Simulation summary

When 2H-niobium diselenide in No. 194 (-1% uniaxial strain along [11-20]) is calculated with PBEsol+DMFT, the largest local d moment surviving at long times in the paramagnet is 0.272 μ_B, the largest equal-time local magnetic moment of any d shell is 1.712 μ_B and the quasi-particle mass in units of the bare band mass is 1.194.
We ran PBEsol+DMFT on tetragonal Pd2 Si1 in No. 139 and found that its largest local d moment surviving at long times in the paramagnet is 0.018 μ_B, its largest equal-time local magnetic moment of any d shell is 0.717 μ_B and its quasi-particle mass in units of the bare band mass is 1.020.